Task: estimate the r2SCAN+rVV10 result for MnTaS4 (Pmn21).
Answer: density of states at the Fermi energy including spin-orbit interaction 0.31 per eV per atom and cohesive energy per atom with spin-orbit coupling (SOC) 4.91 eV atom⁻¹

Task: estimate the r²SCAN result for ordered BaSn₀.₅Ge₀.₅ (Amm2, orthorhombic).
Answer: density of states at the Fermi energy including spin-orbit interaction 0.25 per eV per atom

Task: estimate the r²SCAN result for ScMgPd₄Sn₂ (R-3m, rhombohedral).
Answer: density of states at the Fermi energy including spin-orbit interaction 0.42 per eV per atom

Q: What does r²SCAN give for BaCu₂Sb₂ (I4/mmm, tetragonal)?
A: The density of states at the Fermi energy including spin-orbit interaction is 0.36 per eV per atom.

Task: estimate the r²SCAN result for LaY₃Au₄ (R-3m, rhombohedral).
Answer: density of states at the Fermi energy including spin-orbit interaction 0.49 per eV per atom

Task: estimate the r²SCAN result for LaCuAu₃ (Cmcm, orthorhombic).
Answer: density of states at the Fermi energy including spin-orbit interaction 0.39 per eV per atom

Task: estimate the r²SCAN result for Au₂GeSb (Pmmn, orthorhombic).
Answer: density of states at the Fermi energy including spin-orbit interaction 0.41 per eV per atom

Task: estimate the r2SCAN+rVV10 result for LuPo (Fm-3m, cubic).
Answer: density of states at the Fermi energy including spin-orbit interaction 0.66 per eV per atom

Q: What does r²SCAN give for CsCl-type LuHg (Pm-3m, cubic)?
A: The density of states at the Fermi energy including spin-orbit interaction is 0.51 per eV per atom.

Q: What does r²SCAN give for NiRuIr₂ (Pmmm, orthorhombic)?
A: The density of states at the Fermi energy including spin-orbit interaction is 1.07 per eV per atom and the cohesive energy per atom with spin-orbit coupling (SOC) is 5.87 eV atom⁻¹.

Q: What does r²SCAN give for Pt₅B₂ (C2/c, monoclinic)?
A: The density of states at the Fermi energy including spin-orbit interaction is 0.33 per eV per atom and the cohesive energy per atom with spin-orbit coupling (SOC) is 5.60 eV atom⁻¹.

Q: What does r2SCAN+rVV10 give for La₄As₂TeS (Imma, orthorhombic)?
A: The density of states at the Fermi energy including spin-orbit interaction is 0.38 per eV per atom.

Q: What does r²SCAN give for Sc₆SbP₃S₂ (C2/m, monoclinic)?
A: The density of states at the Fermi energy including spin-orbit interaction is 0.32 per eV per atom.

Q: What does r2SCAN+U give for Sr₂FeSnO₆ (P4/mmm, tetragonal)?
A: The density of states at the Fermi energy including spin-orbit interaction is 0.14 per eV per atom.

Q: What does r2SCAN+rVV10 give for RbNp₂S₄ (P2/m, monoclinic)?
A: The density of states at the Fermi energy including spin-orbit interaction is 0.22 per eV per atom.

Task: estimate the r²SCAN result for Pd3AuSb6Te2 (R-3).
Answer: density of states at the Fermi energy including spin-orbit interaction 0.46 per eV per atom